Simulation summary

When a Si dangling bond (backed by three O) near the interface of SiO2 on Si0.75Ge0.25(110) strained to Si (4.3 Å into the amorphous SiO2 from interface 2, total charge 0, reaction: Si-H + HF → Si-F + H2) is calculated with HISS (remark: one path at one site in one model; the products have a lower arrangement; not checked against measurements), the barrier height for the reverse reaction is 2.64 eV and the energy of reaction (final minus initial state) is -0.82 eV. We ran HSE06 hybrid DFT on a dangling bond of O3≡Ge• type near the Ge(001)/GeO2 interface (3.7 Å into the amorphous GeO2 from interface 2, total charge 0, reaction: Ge-H + HCl → Ge-Cl + H2) (remark: one path at one site in one model; not checked against measurements) and found that its barrier height for the reverse reaction is 2.05 eV. When a Si dangling bond (backed by two O and one Si) near the interface of SiO2 on Si(111) (1.4 Å into the amorphous SiO2 from interface 1, total charge 0, reaction: Si-H + HF → Si-F + H2) is calculated with RPBE (remark: one path at one site in one model; the products have a lower arrangement; not checked against measurements), the barrier height for the reverse reaction is 1.75 eV and the energy of reaction (final minus initial state) is -0.78 eV. We ran HSE06-D3(BJ)//r2SCAN+rVV10 with a ωB97M-V cluster correction on the etch step (*O)SiF3 + SF4(g) → *OSF3 + SiF4(g) (SF4 breaking the last Si-O back bond; once the site has reacted with 2 HF) on amorphous SiO2 with a surface OH density of 4.1 nm⁻² (at the Si that starts bonded to F at 1.56, F at 1.57, F at 1.57 and O at 1.60 Å, whose 1.60 Å bond breaks, 1.45 nm² cell) (remark: r2SCAN+rVV10 missed its lab check on barriers; one patch of a glass that a learned potential made; one site of one small amorphous model; the surface is metastable, as it has a lower form) and found that its reverse activation barrier with respect to the adsorbed final state is 0.20 eV. When the reaction AsH3(g) + Cl* → AsH2* + HCl(g) (exchange with a surface group; the two bonds swap partners) at a surface Ge atom on (2×1) phase of Cl-covered Ge(001) (2.56 nm² cell) is calculated with ωB97M-V//r2SCAN+rVV10 (remark: not checked against measurements; a higher saddle may lie on the way; the saddle covers only a later part of the step; the saddle covers only part of the step), the E_b,rev referenced to the adsorbed products is 0.80 eV. When the etch step (*N)3Si(NH2) + HCl(g) → (*N)3SiCl + NH3(g) (HCl replacing NH2) on amorphous Si3N4 surface terminated with 4.3 NH2 and 4.3 NH per nm² (at the Si that starts bonded to N at 1.72, N at 1.75, N at 1.77 and N at 1.77 Å, whose 1.72 Å bond breaks, 1.16 nm² cell) is calculated with rev-vdW-DF2//r2SCAN+rVV10 (remark: r2SCAN+rVV10 missed its lab check on barriers; a higher saddle may lie on the way; its edge-sharing tetrahedra may be unusually reactive; one patch of a glass that a learned potential made; one site of one small amorphous model; the saddle covers only a later part of the step; the saddle covers only part of the step; the surface is metastable, as it has a lower form), the reverse activation barrier with respect to the adsorbed final state is 1.36 eV. We ran r2SCAN+rVV10 on a Ga dangling bond (backed by three N) near the interface of SiO2 on the polar faces of Al0.25Ga0.75N (0.6 Å into the Al0.25Ga0.75N from interface 1, the metal face, (0001), of Al0.25Ga0.75N against SiO2, total charge 0, reaction: among the atoms of Ga-H + H′2, a step that breaks Ga-H and H-H and forms Ga-O and H-H) (remark: one path at one site in one model; a more direct path may be much lower; the H2 is bound to the site; the products have a lower arrangement; not checked against measurements) and found that its barrier height for the reverse reaction is 0.07 eV. When the etch step ClF(g) → Cl (on the site's own Si) + F (on a further Si and a further Si), with the surface's Si-Si parted (the first reaction of ClF near the Si-Si dimer bond of (*Si)2(*SiF)SiF) on F-terminated Si(100)-(2×1) (one F per dimer atom) (1.18 nm² cell) is calculated with HSE06-D3(BJ)//r2SCAN+rVV10 (remark: r2SCAN+rVV10 missed its lab check on barriers; another bond may react more easily), the energy barrier for the reverse reaction is 4.06 eV. We ran RPBE//r2SCAN+rVV10 on the ligand transfer O* + BF3 → O-BF2* + F*, which hands F to a top Al atom (originally bonded to 3 O) on pristine α-Al2O3(0001) (1.37 nm² cell) (remark: not checked against measurements; other bonds change too) and found that its energy barrier for the back reaction is 0.84 eV. We ran r2SCAN meta-GGA on a Ge dangling bond (backed by two Si and one Ge) near the interface of SiO2 on relaxed Si0.5Ge0.5(001) (1.4 Å into the Si0.5Ge0.5 from interface 1, total charge +1, reaction: Ge-H → bare Ge + H in a nearby bond) (remark: one path at one site in one model; the same calculation in HSE06 missed its lab check) and found that its barrier height for the reverse reaction is 0.47 eV. We ran RPBE//r2SCAN+rVV10 on the reaction Ge2H5* + H* → GeH2* + GeH4(g) (elimination from an adsorbed fragment; the group's GeH3 leaves with the other site's H, and its Ge atom bonds to that site) at the two atoms of one dimer (Ge-Ge2H5 and Ge-H) on otherwise H-covered Si(001)-2×1 (2.36 nm² cell) (remark: not checked against measurements; other bonds change too) and found that its reverse activation energy (largest rise from a minimum to a saddle point) is 0.77 eV. When the reaction MoOCl4 → MoOCl3* + Cl* (dissociative adsorption) on clean iridium (111) surface (1.02 nm² cell) is calculated with rev-vdW-DF2//r2SCAN+rVV10 (remark: r2SCAN+rVV10 missed its lab check on barriers; a higher saddle may lie on the way; a lower path may exist; the saddle covers only a later part of the step; the saddle covers only part of the step), the activation energy for the back reaction is 0.34 eV. We ran HISS on the arsenic dangling bond backed by one indium and two gallium atoms in the vicinity of the Al2O3/In0.5Ga0.5As(110) interface (1.1 Å into the In0.5Ga0.5As from interface 2, the lower (110) face of In0.5Ga0.5As against Al2O3, total charge -1, reaction: As-H + H in a bond of the channel → bare As + H2) (remark: one path at one site in one model; the bonds that change differ from those named; the products have a lower arrangement; not checked against measurements) and found that its barrier height for the reverse reaction is 1.72 eV. We ran RPBE//r2SCAN+rVV10 on the reaction OH* + CF3COOH → O2CCF3* + H2O (surface group's replacement) on monoclinic ZrO2(-111) with a bridging hydroxyl coverage of 4.5 OH/nm² (1.33 nm² cell) (remark: not checked against measurements; a barrierless path may exist; a higher saddle may lie on the way; a lower path may exist; the product isn't quite the equation's; the saddle covers only a later part of the step; the saddle covers only part of the step) and found that its E_b,rev referenced to the adsorbed products is 0.33 eV. We ran r2SCAN+rVV10 on the reaction O-SiH3* + H2O → O-SiH2(OH)* + H2 (co-reactant's ligand exchange; following O-H* + SiH3(NiPr2) → O-SiH3* + HNiPr2; the grafted Si is bonded to two O of the surface) on hydroxylated monoclinic HfO2(-111), with 2.3 terminal OH and 2.3 bridging OH per nm² (1.31 nm² cell) (remark: this method missed its lab check on barriers; a higher saddle may lie on the way; a state may be no true minimum; the barrier may be largely the molecule's release from another site) and found that its reverse activation barrier E_a,r with respect to the adsorbed products is 1.60 eV. When the etch step *GaF2 + F2(g) → *GaF2-F + F (on 1 P), where F is shared with Ga (F2 splitting its F-F bond; once the site has reacted with 2 F2) on bare GaP(110) (1.25 nm² cell) is calculated with rev-vdW-DF2//r2SCAN+rVV10 (remark: not checked against measurements; a barrierless path may exist; a higher saddle may lie on the way; a lower path may exist; a surface atom is also pulled from its site; the molecule first splits at other atoms; the saddle covers only a later part of the step; the saddle covers only part of the step), the energy barrier for the reverse reaction is 0.09 eV. When the ligand transfer O* + PCl3 → O-PCl2* + Cl*, which hands Cl to a top Ti atom (originally bonded to 5 O) on clean (110) facet of rutile-structured TiO2 (1.15 nm² cell) is calculated with HSE06-D3(BJ)//r2SCAN+rVV10 (remark: not checked against measurements; a higher saddle may lie on the way; a lower path may exist; a spin crossing wasn't calculated; its electronic state is in doubt; other bonds change too; sensitive to the slab's thickness; the saddle covers only a later part of the step; the saddle covers only part of the step), the energy barrier for the back reaction is 0.82 eV.